Simulation summary

compound	space group	system	theory	remark	result
4H-SiC	P63mc	Mo on Si's site, in its lowest form at each charge	DD-r²SCAN	not checked against measurements	lowest principal value of the elastic dipole (positive if it expands the crystal) (charge +1, Fermi level at the valence band top) 2.5 eV; middle principal value of the elastic dipole (positive if it expands the crystal) (charge +1, Fermi level at the valence band top) 10.6 eV; highest principal value of the elastic dipole (positive if it expands the crystal) (charge +1, Fermi level at the valence band top) 13.1 eV
monoclinic HfO2	P21/c	F_O–N_O, most stable geometry for each charge state	DD-r²SCAN	not checked against measurements	lowest principal value of the elastic dipole (positive if it expands the crystal) (charge 0) 0.3 eV; middle principal value of the elastic dipole (positive if it expands the crystal) (charge 0) 2.4 eV; highest principal value of the elastic dipole (positive if it expands the crystal) (charge 0) 5.3 eV
MgO	-	P_i defect, ground-state configuration along the migration path	hybrid DFT (HSE06)	not checked against measurements	lowest principal value of the elastic dipole (positive if it expands the crystal) (charge -1, Fermi level at the valence band top) 33.7 eV; middle principal value of the elastic dipole (positive if it expands the crystal) (charge -1, Fermi level at the valence band top) 38.8 eV; highest principal value of the elastic dipole (positive if it expands the crystal) (charge -1, Fermi level at the valence band top) 38.8 eV
zinc-blende GaAs	F-43m	interstitial H, in the lowest form on its migration path	DFT (r2SCAN)	this method missed its lab check	lowest principal value of the elastic dipole (positive if it expands the crystal) (charge +1, Fermi level at the valence band top) 4.6 eV; middle principal value of the elastic dipole (positive if it expands the crystal) (charge +1, Fermi level at the valence band top) 4.6 eV; highest principal value of the elastic dipole (positive if it expands the crystal) (charge +1, Fermi level at the valence band top) 8.5 eV
Si	-	Al_Si–Fe_i, most stable geometry for each charge state	hybrid DFT (HSE06)	-	lowest principal value of the elastic dipole (positive if it expands the crystal) (charge +1, Fermi level at the valence band top) 5.4 eV; middle principal value of the elastic dipole (positive if it expands the crystal) (charge +1, Fermi level at the valence band top) 6.4 eV; highest principal value of the elastic dipole (positive if it expands the crystal) (charge +1, Fermi level at the valence band top) 9.1 eV
zircon (ZrSiO4)	-	V_O–H_i, most stable geometry for each charge state	DFT (r2SCAN)	not checked against measurements	lowest principal value of the elastic dipole (positive if it expands the crystal) (charge -1, Fermi level at the valence band top) -7.8 eV; middle principal value of the elastic dipole (positive if it expands the crystal) (charge -1, Fermi level at the valence band top) -0.4 eV; highest principal value of the elastic dipole (positive if it expands the crystal) (charge -1, Fermi level at the valence band top) 5.8 eV
AlN	-	Li_Al–Ti_Al, most stable geometry for each charge state	DD-r²SCAN	not checked against measurements	lowest principal value of the elastic dipole (positive if it expands the crystal) (charge -1, Fermi level at the valence band top) -3.4 eV; middle principal value of the elastic dipole (positive if it expands the crystal) (charge -1, Fermi level at the valence band top) 12.6 eV; highest principal value of the elastic dipole (positive if it expands the crystal) (charge -1, Fermi level at the valence band top) 14.4 eV
monoclinic ZrO2	P21/c	F_O–V_Zr, most stable geometry for each charge state	DD-r²SCAN	not checked against measurements	lowest principal value of the elastic dipole (positive if it expands the crystal) (charge -3, Fermi level at the valence band top) 3.9 eV; middle principal value of the elastic dipole (positive if it expands the crystal) (charge -3, Fermi level at the valence band top) 4.8 eV; highest principal value of the elastic dipole (positive if it expands the crystal) (charge -3, Fermi level at the valence band top) 17.5 eV
alpha-quartz SiO2	-	Ga_Si defect, most stable geometry for each charge state	DD-r²SCAN	not checked against measurements	lowest principal value of the elastic dipole (positive if it expands the crystal) (charge -1, Fermi level at the valence band top) 0.4 eV; middle principal value of the elastic dipole (positive if it expands the crystal) (charge -1, Fermi level at the valence band top) 1.2 eV; highest principal value of the elastic dipole (positive if it expands the crystal) (charge -1, Fermi level at the valence band top) 4.9 eV
zincblende SiGe	-	Ga_Si–H_i, ordered phase of the alloy, minimum-energy defect configuration at each q	hybrid DFT (HSE06)	the pair may not be bound; not checked against measurements	lowest principal value of the elastic dipole (positive if it expands the crystal) (charge -2, Fermi level at the valence band top) 2.0 eV; middle principal value of the elastic dipole (positive if it expands the crystal) (charge -2, Fermi level at the valence band top) 3.8 eV; highest principal value of the elastic dipole (positive if it expands the crystal) (charge -2, Fermi level at the valence band top) 4.0 eV
HfZrO4	Pc	Al on Hf's site next to interstitial H, an ordered alloy, in its lowest form at each charge	hybrid DFT (HSE06)	not checked against measurements	lowest principal value of the elastic dipole (positive if it expands the crystal) (charge 0) -8.7 eV; middle principal value of the elastic dipole (positive if it expands the crystal) (charge 0) -3.2 eV; highest principal value of the elastic dipole (positive if it expands the crystal) (charge 0) 7.4 eV
cubic Y2O3	Ia-3	Ge on Y's site next to a vacancy of Y, in the lowest form on its migration path	hybrid DFT (HSE06)	a rival form or path lies close; not checked against measurements	lowest principal value of the elastic dipole (positive if it expands the crystal) (charge -2, Fermi level at the valence band top) -6.9 eV; middle principal value of the elastic dipole (positive if it expands the crystal) (charge -2, Fermi level at the valence band top) -3.0 eV; highest principal value of the elastic dipole (positive if it expands the crystal) (charge -2, Fermi level at the valence band top) 0.4 eV
C	Fd-3m	N_i defect, most stable geometry for each charge state	DD-r²SCAN	-	lowest principal value of the elastic dipole (positive if it expands the crystal) (charge 0) 11.8 eV; middle principal value of the elastic dipole (positive if it expands the crystal) (charge 0) 13.8 eV; highest principal value of the elastic dipole (positive if it expands the crystal) (charge 0) 61.1 eV
zinc-blende AlAs	F-43m	C on As's site next to a vacancy of As, in its lowest form at each charge	hybrid DFT (HSE06)	not checked against measurements	lowest principal value of the elastic dipole (positive if it expands the crystal) (charge +2, Fermi level at the valence band top) -7.8 eV; middle principal value of the elastic dipole (positive if it expands the crystal) (charge +2, Fermi level at the valence band top) -7.0 eV; highest principal value of the elastic dipole (positive if it expands the crystal) (charge +2, Fermi level at the valence band top) -2.6 eV
wurtzite GaN	P63mc	interstitial H next to interstitial N, in its lowest form at each charge	DD-r²SCAN	not checked against measurements	lowest principal value of the elastic dipole (positive if it expands the crystal) (charge 0) 12.6 eV; middle principal value of the elastic dipole (positive if it expands the crystal) (charge 0) 14.1 eV; highest principal value of the elastic dipole (positive if it expands the crystal) (charge 0) 25.7 eV
c-BN	-	C_B–V_B, most stable geometry for each charge state	hybrid DFT (HSE06)	not checked against measurements	lowest principal value of the elastic dipole (positive if it expands the crystal) (charge -2, Fermi level at the valence band top) 1.5 eV; middle principal value of the elastic dipole (positive if it expands the crystal) (charge -2, Fermi level at the valence band top) 3.1 eV; highest principal value of the elastic dipole (positive if it expands the crystal) (charge -2, Fermi level at the valence band top) 5.3 eV
α-quartz GeO2	P3121	F_O–V_Ge, most stable geometry for each charge state	hybrid DFT (HSE06)	the supercell may bias an open shell's anisotropy; not checked against measurements	lowest principal value of the elastic dipole (positive if it expands the crystal) (charge 0) -11.5 eV; middle principal value of the elastic dipole (positive if it expands the crystal) (charge 0) -0.9 eV; highest principal value of the elastic dipole (positive if it expands the crystal) (charge 0) 6.8 eV
rutile SnO2	P42/mnm	vacancy of Sn next to interstitial H, in its lowest form at each charge	DD-r²SCAN	not checked against measurements	lowest principal value of the elastic dipole (positive if it expands the crystal) (charge -3, Fermi level at the valence band top) 5.7 eV; middle principal value of the elastic dipole (positive if it expands the crystal) (charge -3, Fermi level at the valence band top) 10.5 eV; highest principal value of the elastic dipole (positive if it expands the crystal) (charge -3, Fermi level at the valence band top) 13.2 eV
Au	Fm-3m	Ti on Au's site next to a vacancy of Au, in the lowest form on its migration path	DFT (r2SCAN)	the same calculation in PBEsol missed its lab check	lowest principal value of the elastic dipole (positive if it expands the crystal) -8.9 eV; middle principal value of the elastic dipole (positive if it expands the crystal) -8.5 eV; highest principal value of the elastic dipole (positive if it expands the crystal) -8.5 eV
beta-Si3N4	P63/m	Be_i defect, ground-state configuration along the migration path	DFT (r2SCAN)	a rival form or path lies close; not checked against measurements	lowest principal value of the elastic dipole (positive if it expands the crystal) (charge +2, Fermi level at the valence band top) 3.5 eV; middle principal value of the elastic dipole (positive if it expands the crystal) (charge +2, Fermi level at the valence band top) 10.6 eV; highest principal value of the elastic dipole (positive if it expands the crystal) (charge +2, Fermi level at the valence band top) 10.7 eV
Mo	-	W_Mo–V_Mo, ground-state configuration along the migration path	DFT-PBEsol	a rival form or path lies close; this method missed its lab check	lowest principal value of the elastic dipole (positive if it expands the crystal) -9.4 eV; middle principal value of the elastic dipole (positive if it expands the crystal) -9.4 eV; highest principal value of the elastic dipole (positive if it expands the crystal) -9.3 eV
θ-Al2O3	C2/m	N_O–V_Al, most stable geometry for each charge state	DD-r²SCAN	the supercell may bias an open shell's anisotropy; not checked against measurements	lowest principal value of the elastic dipole (positive if it expands the crystal) (charge +1, Fermi level at the valence band top) -3.5 eV; middle principal value of the elastic dipole (positive if it expands the crystal) (charge +1, Fermi level at the valence band top) -1.0 eV; highest principal value of the elastic dipole (positive if it expands the crystal) (charge +1, Fermi level at the valence band top) 13.7 eV
ZnGaInO4	P2/m	Sn_Ga–Zn_Ga, ordered cation arrangement, most stable geometry at each charge q	HSEsol	not checked against measurements	lowest principal value of the elastic dipole (positive if it expands the crystal) (charge 0) 9.9 eV; middle principal value of the elastic dipole (positive if it expands the crystal) (charge 0) 11.7 eV; highest principal value of the elastic dipole (positive if it expands the crystal) (charge 0) 11.7 eV
C54-TiSi2	-	O_i defect, ground-state configuration along the migration path	DFT-PBEsol	a rival form or path lies close; not checked against measurements	lowest principal value of the elastic dipole (positive if it expands the crystal) 0.6 eV; middle principal value of the elastic dipole (positive if it expands the crystal) 9.5 eV; highest principal value of the elastic dipole (positive if it expands the crystal) 15.3 eV
bixbyite In2O3	Ia-3	Cu on In's site, in its lowest form at each charge	DFT (r2SCAN)	the supercell may bias an open shell's anisotropy; not checked against measurements	lowest principal value of the elastic dipole (positive if it expands the crystal) (charge 0) -9.3 eV; middle principal value of the elastic dipole (positive if it expands the crystal) (charge 0) -9.3 eV; highest principal value of the elastic dipole (positive if it expands the crystal) (charge 0) -7.8 eV
alpha-Ti	-	Pt_Ti defect	DFT-PBEsol	this method missed its lab check	lowest principal value of the elastic dipole (positive if it expands the crystal) -3.2 eV; middle principal value of the elastic dipole (positive if it expands the crystal) -3.2 eV; highest principal value of the elastic dipole (positive if it expands the crystal) -2.8 eV
β-Ga2O3	C2/m	Sb on Ga's site, in its lowest form at each charge	DFT (r2SCAN)	not checked against measurements	lowest principal value of the elastic dipole (positive if it expands the crystal) (charge 0) 15.3 eV; middle principal value of the elastic dipole (positive if it expands the crystal) (charge 0) 16.8 eV; highest principal value of the elastic dipole (positive if it expands the crystal) (charge 0) 19.4 eV
Cu2O	Pn-3m	N_O defect, most stable geometry for each charge state	hybrid DFT (HSE06)	the supercell may bias an open shell's anisotropy; not checked against measurements	lowest principal value of the elastic dipole (positive if it expands the crystal) (charge +1, Fermi level at the valence band top) -1.9 eV; middle principal value of the elastic dipole (positive if it expands the crystal) (charge +1, Fermi level at the valence band top) -1.8 eV; highest principal value of the elastic dipole (positive if it expands the crystal) (charge +1, Fermi level at the valence band top) 0.4 eV
wurtzite ZnO	P63mc	interstitial Cu, in the lowest form on its migration path	DFT-PBEsol	a rival form or path lies close; not checked against measurements	lowest principal value of the elastic dipole (positive if it expands the crystal) (charge +1, Fermi level at the valence band top) 12.9 eV; middle principal value of the elastic dipole (positive if it expands the crystal) (charge +1, Fermi level at the valence band top) 13.9 eV; highest principal value of the elastic dipole (positive if it expands the crystal) (charge +1, Fermi level at the valence band top) 17.3 eV
Ge	-	Se_Ge–V_Ge, ground-state configuration along the migration path	hybrid DFT (HSE06)	the same calculation in r2SCAN missed its lab check	lowest principal value of the elastic dipole (positive if it expands the crystal) (charge -2, Fermi level at the valence band top) -6.1 eV; middle principal value of the elastic dipole (positive if it expands the crystal) (charge -2, Fermi level at the valence band top) -6.1 eV; highest principal value of the elastic dipole (positive if it expands the crystal) (charge -2, Fermi level at the valence band top) -3.4 eV
TiN	-	C_N–V_N, ground-state configuration along the migration path	DFT-PBEsol	a rival form or path lies close; not checked against measurements	lowest principal value of the elastic dipole (positive if it expands the crystal) 1.3 eV; middle principal value of the elastic dipole (positive if it expands the crystal) 1.7 eV; highest principal value of the elastic dipole (positive if it expands the crystal) 1.7 eV
θ-TaN	-	Ga_Ta defect	RPBE	not checked against measurements	lowest principal value of the elastic dipole (positive if it expands the crystal) 0.0 eV; middle principal value of the elastic dipole (positive if it expands the crystal) 0.0 eV; highest principal value of the elastic dipole (positive if it expands the crystal) 6.1 eV